Computed values

r2SCAN+rVV10 predicts that MnCa2As2 (Ibam) has a formation energy of -1.17 eV per atom.
r²SCAN predicts that PtTm3 (Pnma) (no spin) has a formation energy of -0.82 eV per atom.
r²SCAN gives Al10Mn2Ca (Fmmm) a formation energy of -0.18 eV per atom.
r2SCAN+rVV10 predicts that NdTlTe4 (P4/nbm) has a formation energy of -0.86 eV per atom.
r²SCAN predicts that AlGaAsP (I212121) has a formation energy of -0.58 eV per atom.
r²SCAN predicts that GaIrSr2 (R3m) has a formation energy of -0.51 eV per atom.
r²SCAN predicts that In4ScLi3 (R-3m) has a formation energy of -0.39 eV per atom.
r2SCAN+U+rVV10 predicts that 2H delafossite CuYO2 has a formation energy of -2.66 eV per atom.